LaPt2Al2 (P4/nmm), no spin by r2SCAN => D_calc 9.90 g cm⁻³, density of states at the Fermi level 0.726 per eV per atom